First-principles data

DFT-r2SCAN predicts that ScCu4Ag in F-43m, #216 has a bulk modulus of 131 GPa.